First-principles data

Crystal  Space group  Method  Result
ZrTaCo2  Amm2, #38  r2SCAN  magnitude of the spin contribution to the cobalt magnetic moment in the presence of SOC 0.80 Bohr magnetons; net spin magnetic moment including spin–orbit interaction 0.08 μB per formula unit
Ba2CrWO6  I4/mmm  r²SCAN+U  magnitude of the spin contribution to the chromium magnetic moment in the presence of SOC 3.03 Bohr magnetons
GdIrI6  C2  r²SCAN+rVV10  magnitude of the spin contribution to the gadolinium magnetic moment in the presence of SOC 6.97 Bohr magnetons; net spin magnetic moment including spin–orbit interaction 6.98 μB per formula unit
CsNaPaCl6  P-31c  r²SCAN+rVV10  magnitude of the spin contribution to the protactinium magnetic moment in the presence of SOC 0.86 Bohr magnetons; net spin magnetic moment including spin–orbit interaction 0.94 μB per formula unit
TlCoVCl6  C2, #5  r²SCAN+U+rVV10  magnitude of the spin contribution to the cobalt magnetic moment in the presence of SOC 2.66 Bohr magnetons; magnitude of the spin contribution to the vanadium magnetic moment in the presence of SOC 1.75 Bohr magnetons
Ni6Rh2Pt  C2/m, #12  r2SCAN  magnitude of the spin contribution to the nickel magnetic moment in the presence of SOC 0.93 Bohr magnetons; magnitude of the spin contribution to the rhodium magnetic moment in the presence of SOC 0.84 Bohr magnetons; magnitude of the spin contribution to the platinum magnetic moment in the presence of SOC 0.37 Bohr magnetons; net spin magnetic moment including spin–orbit interaction 7.12 μB per formula unit
Li2NpSn3Se6  C2/m  r²SCAN+rVV10  magnitude of the spin contribution to the neptunium magnetic moment in the presence of SOC 2.97 Bohr magnetons
RbNa2UBr6  R3, #146  r²SCAN+U  magnitude of the spin contribution to the uranium magnetic moment in the presence of SOC 2.69 Bohr magnetons; net spin magnetic moment including spin–orbit interaction 2.90 μB per formula unit
Ba3NiSn2O9  P-3m1, #164  r²SCAN+U  magnitude of the spin contribution to the nickel magnetic moment in the presence of SOC 1.07 Bohr magnetons
TaV2Sb  P4_2/mmc, #131  r2SCAN  magnitude of the spin contribution to the vanadium magnetic moment in the presence of SOC 0.47 Bohr magnetons
FrCrBr3  C2/m, #12  r²SCAN+U+rVV10  magnitude of the spin contribution to the chromium magnetic moment in the presence of SOC 3.55 Bohr magnetons
TlHg2UBr6  Fm-3m, #225  r²SCAN+U  magnitude of the spin contribution to the uranium magnetic moment in the presence of SOC 1.16 Bohr magnetons
Ba4Cr2US9  P321, #150  r²SCAN+rVV10  magnitude of the spin contribution to the chromium magnetic moment in the presence of SOC 2.64 Bohr magnetons; magnitude of the spin contribution to the uranium magnetic moment in the presence of SOC 1.72 Bohr magnetons
Y5Zn2Te  I4/mcm, #140  r2SCAN  magnitude of the spin contribution to the yttrium magnetic moment in the presence of SOC 0.12 Bohr magnetons; net spin magnetic moment including spin–orbit interaction 1.35 μB per formula unit
V2Te3  P-1, #2  r2SCAN  magnitude of the spin contribution to the tellurium magnetic moment in the presence of SOC 0.16 Bohr magnetons; net spin magnetic moment including spin–orbit interaction 4.13 μB per formula unit
KMnPu2Se4  Cmcm, #63  r²SCAN+rVV10  magnitude of the spin contribution to the manganese magnetic moment in the presence of SOC 4.05 Bohr magnetons; magnitude of the spin contribution to the plutonium magnetic moment in the presence of SOC 4.78 Bohr magnetons; net spin magnetic moment including spin–orbit interaction 5.69 μB per formula unit